First-principles data

Compound, Space group, System, Theory, Remark, Result
CaPtGeSi2, I4mm, -, DFT-LDA, -, D(E) averaged from about 0.2 eV below to about 0.2 eV above EF 0.262 states/eV per atom
Ca3ZnAl3Cd2, P-62m, -, r2SCAN+D3(BJ), -, D(E) averaged from about 0.2 eV below to about 0.2 eV above EF 0.370 states/eV per atom
HfNbRuZn, I4/mmm, -, optB86b-vdW, -, D(E) averaged from about 0.2 eV below to about 0.2 eV above EF 0.769 states/eV per atom
SnCd3SSe3, R3m, in the unit cell of SnGe3SSe3, MS0, -, D(E) averaged from about 0.2 eV below to about 0.2 eV above EF 0.114 states/eV per atom
Ta4AuC2As, P-6m2, -, optB88-vdW, -, D(E) averaged from about 0.2 eV below to about 0.2 eV above EF 0.329 states/eV per atom
TiTaWMo, Pmmm, -, r2SCAN meta-GGA, -, D(E) averaged from about 0.2 eV below to about 0.2 eV above EF 1.237 states/eV per atom; average vF 4.814 10⁵ m/s; intraband plasma frequency ωp (isotropic average) 7.868 eV; direction-averaged resistivity scaling figure of merit (ρ0λ) 4.759 10⁻¹⁶ Ω m²
VSi2, P6222, on the lattice of HfSi2, rVV10, -, D(E) averaged from about 0.2 eV below to about 0.2 eV above EF 0.705 states/eV per atom
Al2NP, P-4m2, -0.8% [100] uniaxial strain, DFT-LDA, "doubtful: the average over energy may be far from the value at the Fermi level itself, and can even change the other way", D(E) averaged from about 0.2 eV below to about 0.2 eV above EF 0.137 states/eV per atom
WRu3Al2, P4/mmm, -1% biaxial strain in the (100) plane, DFT (PBEsol), -, D(E) averaged from about 0.2 eV below to about 0.2 eV above EF 0.541 states/eV per atom; average in-plane stress (σxx + σyy)/2 (tensile > 0) -3.720 GPa
MoP2, Cmc21, +2.25% shear strain between [001] and [010], SOGGA11, -, D(E) averaged from about 0.2 eV below to about 0.2 eV above EF 0.172 states/eV per atom; E(ε) − E(0) 3.453 meV per atom; tangential stress 3.327 GPa
RuB2, Pmmn, -, DFT-LDA, -, D(E) averaged from about 0.2 eV below to about 0.2 eV above EF 0.218 states/eV per atom
CuPt2Zn, I-4m2, -, DFT (PBEsol), -, D(E) averaged from about 0.2 eV below to about 0.2 eV above EF 0.640 states/eV per atom; average vF 4.147 10⁵ m/s; polycrystalline shear modulus in the Voigt-Reuss-Hill approximation 43.86 GPa; VRH Young's modulus 123.0 GPa; second-order elastic constant C11 234.4 GPa; second-order elastic constant C12 195.2 GPa
BaMg4Ga2Al, P4/mmm, -, r2SCAN meta-GGA, -, D(E) averaged from about 0.2 eV below to about 0.2 eV above EF 0.446 states/eV per atom
ordered Be2Zr0.5Ti0.5, Immm, "+1% (001) biaxial strain, out-of-plane dimension fixed", HISS, -, D(E) averaged from about 0.2 eV below to about 0.2 eV above EF 0.368 states/eV per atom
Bi2S2Te, I4/mmm, -, HISS, -, D(E) averaged from about 0.2 eV below to about 0.2 eV above EF 0.182 states/eV per atom
Au2InSn, R3m, -, TM, -, D(E) averaged from about 0.2 eV below to about 0.2 eV above EF 0.390 states/eV per atom
HfMo2VC4, P4/mmm, -, HSE06 hybrid DFT, -, D(E) averaged from about 0.2 eV below to about 0.2 eV above EF 0.347 states/eV per atom
orthorhombic WP2, -, (001)-plane biaxial strain: +2%, MS-B86bl, -, D(E) averaged from about 0.2 eV below to about 0.2 eV above EF 0.201 states/eV per atom; E(ε) − E(0) 14.73 meV per atom; average in-plane stress (σxx + σyy)/2 (tensile > 0) 7.885 GPa
Ru3Ni, Pmm2, -, BLYP, -, D(E) averaged from about 0.2 eV below to about 0.2 eV above EF 1.177 states/eV per atom; average vF 3.159 10⁵ m/s
SrZn, R-3m, -, HSE06 hybrid DFT, -, D(E) averaged from about 0.2 eV below to about 0.2 eV above EF 0.723 states/eV per atom; average vF 4.740 10⁵ m/s
ScV2Al4, I4/mmm, -, MS2, -, D(E) averaged from about 0.2 eV below to about 0.2 eV above EF 0.479 states/eV per atom
InLaPt4, F-43m, -, HSE06 hybrid DFT, -, D(E) averaged from about 0.2 eV below to about 0.2 eV above EF 0.371 states/eV per atom
Na2HgTe2, P21/m, -, r2SCAN meta-GGA, -, D(E) averaged from about 0.2 eV below to about 0.2 eV above EF 0.300 states/eV per atom
Mg2TiZn6, P6/mmm, -, r2SCAN+D3(BJ)-ATM, -, D(E) averaged from about 0.2 eV below to about 0.2 eV above EF 0.490 states/eV per atom
In2AlBSb4, Amm2, -, r2SCAN+D4, -, D(E) averaged from about 0.2 eV below to about 0.2 eV above EF 0.043 states/eV per atom
Sc3ZrN4, Cmmm, -, AM05, -, D(E) averaged from about 0.2 eV below to about 0.2 eV above EF 0.149 states/eV per atom
YRuSi, P-6m2, -, vdW-DF2, -, D(E) averaged from about 0.2 eV below to about 0.2 eV above EF 0.844 states/eV per atom; average vF 3.344 10⁵ m/s
L11 PdPt, R-3m, -, DFT (PBEsol), -, D(E) averaged from about 0.2 eV below to about 0.2 eV above EF 1.883 states/eV per atom; average vF 3.484 10⁵ m/s; intraband plasma frequency ωp (isotropic average) 7.755 eV; intraband plasma energy for polarisation parallel to the basal plane 7.957 eV; free-carrier plasma energy in the c direction 7.336 eV; direction-averaged resistivity scaling figure of merit (ρ0λ) 4.168 10⁻¹⁶ Ω m²
TiSn2Se6, R-3, -, r2SCAN+D3(BJ), doubtful: it relaxed to a cell whose proportions differ from the given one's by over 8%, D(E) averaged from about 0.2 eV below to about 0.2 eV above EF 0.182 states/eV per atom; polycrystalline shear modulus in the Voigt-Reuss-Hill approximation 17.61 GPa; VRH Young's modulus 44.69 GPa; second-order elastic constant C11 101.4 GPa; second-order elastic constant C12 31.91 GPa; second-order elastic constant C13 16.41 GPa
ZrV3B4, Pmm2, -, optB86b-vdW, -, D(E) averaged from about 0.2 eV below to about 0.2 eV above EF 0.337 states/eV per atom
MgZr2Rh, P4mm, "uniaxially strained by +1.5% along [110], zero transverse strain", r2SCAN meta-GGA, -, D(E) averaged from about 0.2 eV below to about 0.2 eV above EF 0.470 states/eV per atom; average vF 4.196 10⁵ m/s; E(ε) − E(0) 2.277 meV per atom; axial stress under uniaxial loading (tensile positive) 2.487 GPa
VRhSb, F-43m, -, r2SCAN meta-GGA, -, D(E) averaged from about 0.2 eV below to about 0.2 eV above EF 0.693 states/eV per atom; average vF 2.015 10⁵ m/s; spin polarisation in the vicinity of the Fermi level 99.39 %; largest on-site spin moment 1.266 Bohr magnetons